{"formula": "K2Au4AsP", "sg": "I-4", "case": "1 + 1 superlattice", "xc": "SCAN", "theoretical band gap [eV]": 0.85}
{"formula": "CdHgTe2 (cadmium mercury telluride)", "sg": "P4/mmm", "case": "1 + 1 superlattice", "xc": "r²SCAN", "density [g/cm3]": 8.346, "mean NN distance [Å]": 3.042, "lattice constant a [Å]": 4.301, "unit-cell parameter c [Å]": 6.110, "Cd–neighbour distance averaged over the 6 closest atoms [Å]": 3.046, "Hg–neighbour distance averaged over the 6 closest atoms [Å]": 3.046}
{"formula": "MgCdAt4", "sg": "P2221", "case": "2 + 2 superlattice", "xc": "r²SCAN", "electron band mass [m0]": 0.26}
{"formula": "Zr2CuP2 (zirconium copper phosphide)", "sg": "P63/mmc", "xc": "GGA-PBEsol", "compression modulus [GPa]": 156}
{"formula": "VZnAlGa intermetallic", "sg": "I-4m2", "case": "3 + 3 superlattice", "xc": "vdW-DF", "remark": "doubtful: it includes the strain energy of another functional's geometry", "formation energy per atom [eV/atom]": -0.06}
{"formula": "TiMn2B (titanium manganese boride)", "sg": "Cmcm", "xc": "PBEsol+DMFT", "maximum long-time d-shell magnetic moment in the paramagnetic phase [μB]": 0.397, "largest equal-time local magnetic moment of any d shell [μB]": 1.960, "quasiparticle mass enhancement 1/Z": 1.431}
{"formula": "BaSrAu3Al4As", "sg": "Pmm2", "case": "1 + 1 superlattice", "xc": "TM", "remark": "doubtful: it includes the strain energy of another functional's geometry", "formation energy per atom [eV/atom]": -0.52}
{"formula": "NbCo2 intermetallic", "sg": "Fd-3m", "experiment": "formation enthalpy -13.7 kcal/mol (298 K)", "xc": "MS1", "remark": "doubtful: it includes the strain energy of another functional's geometry", "formation energy per atom [eV/atom]": -0.12}